compound  system  method  remark  result
gas-phase reaction HfCpCl3 + Si(NH2)4 → Hf(NHSi(NH2)3)CpCl2 + HCl  second reactant: a molecular model of an amino group; surface modeled: silicon nitride  ωB97M-V//ωB97X-D3(BJ)  not checked against measurements; the pair has a much lower bound form, so the molecule may stay on the site instead; the new group bends back onto the metal, which a surface may not allow  enthalpy change of the reaction at 298 K 20.5 kJ/mol; Gibbs free energy of reaction at 100 °C and 1 bar 39.0 kJ/mol; Gibbs free energy of reaction at 200 °C and 1 bar 44.4 kJ/mol; Gibbs free energy of reaction at 300 °C and 1 bar 49.8 kJ/mol; Gibbs free energy of reaction at 400 °C and 1 bar 55.2 kJ/mol
gaseous BH2I  name: iodoborane  ωB97X-D3(BJ)  -  harmonic wave number ν̃ of vibration 1 of 6 in order of increasing energy 619 1/cm; harmonic wave number ν̃ of vibration 2 of 6 in order of increasing energy 762 1/cm; harmonic wave number ν̃ of vibration 3 of 6 in order of increasing energy 946 1/cm; harmonic wave number ν̃ of vibration 4 of 6 in order of increasing energy 1189 1/cm; harmonic wave number ν̃ of vibration 5 of 6 in order of increasing energy 2639 1/cm; harmonic wave number ν̃ of vibration 6 of 6 in order of increasing energy 2762 1/cm
amorphous gallium zinc oxide with an atomic Ga:Zn ratio of 5:1  Ga atom (neighbours O at 1.87, 1.91, 2.01 and 2.17 Å; nearest metal Ga at 2.73 Å; 1.85 Å from the defect) with the most spin in its sphere at an O vacancy holding one H (charge 0; as H on metal; the missing O was bonded to 3 Ga and 1 Zn; nearest metals Ga at 1.6 Å, Ga at 1.9 Å, Ga at 2.3 Å, Zn at 2.7 Å and Ga at 3.4 Å)  LAK on r2SCAN geometries  a learned potential made the glass; this form is never the stable one in HSE06  s contribution to the local spin moment in the PAW sphere 0.113 electrons; p component of the local spin magnetization in the PAW sphere 0.103 electrons; l = 2 spin population in the atom's PAW augmentation sphere 0.008 electrons
gas-phase reaction TaBr5 + NH3 → TaBr4(NH2) + HBr  -  ωB97M(2)//PBE0-D3(BJ)  not checked against measurements; the barrier from the reactants' complex may be much higher  ΔH‡ (298 K), one step, relative to separated reactants 31.2 kJ/mol
WCl5 adsorbed on hydroxylated hexagonal La2O3(0001) with 10.0 OH per nm²  coverage 0.83 per nm², intact  RPBE-D3//r2SCAN+rVV10  not checked against measurements; one of several forms of this termination; the surface is metastable, as it has a lower form; a bond of the surface opens  ΔE_ads (negative means binding) -4.00 eV
reaction Ti(cyclo[CCHCHCHCH])(N(CH3)2)3* → Ti(N(CH3)2)3* + cyclo[CCHCHCHCH]* on N/Ti-terminated TiN(100)  -  optB88-vdW//rev-vdW-DF2  the same calculation in rev-vdW-DF2 missed its lab check; no saddle, and the path may rise further; the top lies below the separated reactants or products  forward barrier on the proposed reaction coordinate, measured from the adsorbed reactant 0.84 eV
interstitial hydrogen within the layer of free-standing single-layer 2H-WSe2  -  HSE  not checked against measurements  binding energy of the free neutral atom to the sheet (positive if bound) 0.82 eV
N/Ni(100) with 12.5 N atoms nm⁻² adsorbed on the originally clean surface  removal of one surface atom as Ni(g), 0.96 nm² cell  r2SCAN+rVV10  not checked against measurements; a lower structure may exist; a rebuilt layer, which a real surface needn't reach; an upper bound; its electronic state is in doubt; the slab may be too thin  lowest-energy removal cost among the sites examined, any ligands taken off the surface 5.82 eV
GaN (space group P63mc) with 2.08% Si occupancy of the N sites (9.2×10²⁰ Si atoms per cm³)  periodic array of neutral dopants, at the undoped r2SCAN lattice, no spin-orbit coupling  LAK on r2SCAN geometries  not checked against measurements; the valence band edge is ill-defined  theoretical mean energy of the in-gap dopant band (minority spin, VBM = 0) 0.90 eV; theoretical lowest energy of the in-gap impurity band in the minority-spin channel with respect to the valence band edge 0.67 eV; theoretical in-gap impurity band (IB) upper edge for minority spin (VBM = 0) 1.06 eV; occupation of the minority-spin impurity band in the band gap 67 %; fraction of the minority-spin in-gap impurity band localized on Si 23 %; combined contribution of the sites adjacent to the Si dopant to the spin-minority defect band in the gap 27 %
gas-phase reaction Hf(NMe2)2(OiPr)2 → Hf(NMe2)(OiPr)2 + NMe2  -  CCSD(T)//PBE0-D3(BJ)  not checked against measurements  reaction enthalpy for bond cleavage at 298 K 383.9 kJ/mol
amorphous Si3N4 with 4.3 NH2 and 4.3 NH per nm²  reaction [C2H3O2]* + RuCpEt(CO)2 → [C2H3O2]Ru(C5H5)Et(CO)* + CO (RuCpEt(CO)2 = dicarbonyl(cyclopentadienyl)(ethyl)ruthenium) at a full inhibitor layer of acetic acid (bound by AcOH + NH2* → C2H3O2* + NH3; 4.3 per nm²), 1.16 nm² cell, gas at 10 Pa  transition-state theory on HSE06-D3(BJ)//r2SCAN+rVV10  not checked against measurements; from a constrained structure, not a true saddle; its edge-sharing tetrahedra may be unusually reactive; one patch of a glass that a learned potential made; the separated products may be too high; the slab has a lower form; with estimated vibrations  log10 of the net turnover frequency in s⁻¹ at 150 °C, neglecting competing reactions -22.5; log10 of the net turnover frequency in s⁻¹ at 250 °C, neglecting competing reactions -18.9; log10 of the net turnover frequency in s⁻¹ at 350 °C, neglecting competing reactions -16.5
β-SiC  Re_Si center  r2SCAN with HSE06 band edges  such peaks were too low in GaN  luminescence peak if a centre of charge +2 captures an electron radiatively 1.43 eV